Computed values

α-cristobalite SiO2(101) with 4.9 single silanols per nm², etch step (*O)3Si(OH) + H2O(g) + H2O(g) → (*O)2Si(OH)2 + *OH + H2O(g) (H2O breaking the Si-O back bond, with a second H2O as the proton's relay), 1.63 nm² cell
functional: ωB97M-V//r²SCAN+rVV10
remark: r2SCAN+rVV10 missed its lab check on barriers; a higher saddle may lie on the way
barrier height measured from the adsorbed state: 1.79 eV
relative energy of the transition state, with the separated reactants as zero: 0.42 eV
reverse activation energy from the adsorbed products: 0.42 eV

Si(111) with one H on each top Si atom, etch step (*Si)3SiF + HF(g) + NH3(g) → (*Si)2SiF2 + *SiH + NH3(g) (HF breaking the Si-Si back bond, with NH3 as the proton's relay), 1.15 nm² surface cell
functional: RPBE//r²SCAN+rVV10
remark: r2SCAN+rVV10 missed its lab check on barriers; a higher saddle may lie on the way; the saddle covers only a later part of the step
barrier height measured from the adsorbed state: 2.04 eV
relative energy of the transition state, with the separated reactants as zero: 1.53 eV